First-principles data

* trigonal In3AlN3As (P3m1): r2SCAN meta-GGA ΔHf -0.2 eV atom⁻¹
* Ag7Al (P-1): HSE06 hybrid DFT (remark: doubtful: it includes the strain energy of another functional's geometry) ΔHf 0.0 eV atom⁻¹